First-principles data

[r²SCAN] Mg2Ge3O8 in C2/m, (100) surface: valence band maximum below the vacuum level = 5.59 eV
[r2SCAN+rVV10] Bi2SnSe4 in R-3m, (0001) surface: valence band maximum below the vacuum level = 5.84 eV
[r²SCAN] Rb₅O₂F in Cmcm, orthorhombic, (110) slab: valence band maximum below the vacuum level = 1.83 eV
[r2SCAN+rVV10] Cs₂HgAsI₆ in Fm3̄m, cubic, (111) slab: valence band maximum below the vacuum level = 5.63 eV
[r²SCAN] ilmenite-type MgGeO₃, (0001) slab: valence band maximum below the vacuum level = 5.84 eV
[r²SCAN] Cd2Si2AsP3 in C2, (30-1) surface: valence band maximum below the vacuum level = 5.43 eV
[r²SCAN] Na₄GaAl₂Ge₃O₁₂Br in Cc, monoclinic, (010) slab: valence band maximum below the vacuum level = 6.19 eV
[r2SCAN+rVV10] Ag₂GeTe₂S in Cmc2₁, orthorhombic, (100) slab: valence band maximum below the vacuum level = 5.16 eV
[r²SCAN] Sr₃SiO₅ in P4/ncc, tetragonal, (100) slab: valence band maximum below the vacuum level = 3.57 eV
[r2SCAN+rVV10] Sr₃ErRhO₆ in R3̄c, rhombohedral, (112̄0) slab (remark: 4f levels left out): valence band maximum below the vacuum level = 2.86 eV
[r2SCAN+rVV10] CdBe₂Se₃ in Cmc2₁, orthorhombic, (100) slab: valence band maximum below the vacuum level = 6.51 eV
[r²SCAN] Li2Si3O7 in Pbcm, (001) surface: valence band maximum below the vacuum level = 6.72 eV
[r2SCAN+rVV10] BaAg₂SnS₄ in I222, orthorhombic, (010) slab: valence band maximum below the vacuum level = 5.56 eV
[r²SCAN] K₃BP₂ in C2/c, monoclinic, (111̄) slab: valence band maximum below the vacuum level = 3.17 eV
[r²SCAN] Sc₃MoN₄ in P2/c, monoclinic, (101̄) slab: valence band maximum below the vacuum level = 2.81 eV
[r²SCAN] CaMg₂UN₄ in I4/mmm, tetragonal, (100) slab: valence band maximum below the vacuum level = 3.11 eV
[r²SCAN] CdZnS2 in P-4m2, (112) surface: valence band maximum below the vacuum level = 6.26 eV
[r²SCAN] Dy₂(SeO₄)₃ in Pbcn, orthorhombic, (100) slab (remark: 4f levels left out): valence band maximum below the vacuum level = 7.84 eV
[r²SCAN] Lu4Hf3O12 in P-1, (112) surface: valence band maximum below the vacuum level = 6.30 eV
[r²SCAN] CaAs2O6 in P-31m, (10-11) surface: valence band maximum below the vacuum level = 7.40 eV
[r2SCAN+rVV10] BiCuTe2 in Pnma, (001) surface: valence band maximum below the vacuum level = 5.02 eV
[r²SCAN] AgCdGaTe₃ in I4̄2d, tetragonal, (110) slab: valence band maximum below the vacuum level = 5.43 eV
[r2SCAN+rVV10] YInTe3 in Cmc21, (010) surface: valence band maximum below the vacuum level = 5.81 eV
[r²SCAN] ordered HgTe₀.₇₅S₀.₂₅ in P4̄m2, tetragonal, (110) slab: valence band maximum below the vacuum level = 5.30 eV
[r2SCAN+rVV10] Ca₂TeI₂ in R3̄m, rhombohedral, (0001) slab: valence band maximum below the vacuum level = 6.32 eV
[r²SCAN] Ca₃Al₃NbSi₂O₁₄ in P321, trigonal, (101̄0) slab: valence band maximum below the vacuum level = 6.68 eV
[r2SCAN+rVV10] RbCuO in I4/mmm, tetragonal, (110) slab: valence band maximum below the vacuum level = 2.51 eV
[r2SCAN+rVV10] HfZr₂N₄ in Cmcm, orthorhombic, (001) slab: valence band maximum below the vacuum level = 5.58 eV
[r²SCAN] TbMnO3 in Pnma, (100) surface (remark: 4f levels left out): valence band maximum below the vacuum level = 4.70 eV
[r2SCAN+rVV10] NbBr4 in C2/m, (001) surface: valence band maximum below the vacuum level = 6.46 eV
[r2SCAN+rVV10] ordered MgTe₀.₇₅Se₀.₂₅ in P4̄m2, tetragonal, (114) slab: valence band maximum below the vacuum level = 6.13 eV
[r²SCAN] LiAlTe2 in I-42d, (110) surface: valence band maximum below the vacuum level = 5.96 eV